{"compound": "CoMn₄Ta₅", "space_group": "P4/mmm", "method": "WC", "electronic density of states near the Fermi level (within about 0.2 eV) [states/eV per atom]": 0.415, "spin polarisation in the vicinity of the Fermi level [%]": 16.68, "highest spin magnetic moment among all atomic sites [μB]": 1.172}
{"compound": "Cs₂PdSe₂", "space_group": "Immm", "method": "SevenNet-l3i5+D3(BJ) (machine-learned potential)", "volume per atom [Å3/atom]": 32}
{"compound": "Fe₅Ta₄Ti", "space_group": "P4/mmm", "method": "PBEsol+DMFT", "long-time d-shell moment in the paramagnet (maximum over sites) [μB]": 0.864, "instantaneous d-shell moment (maximum over sites) [μB]": 1.843, "m*/m_band": 1.994}
{"compound": "Y4HfSi3O14", "space_group": "R-3m", "method": "r²SCAN", "direction-averaged hole mass mh (harmonic mean) [m₀]": 1.581}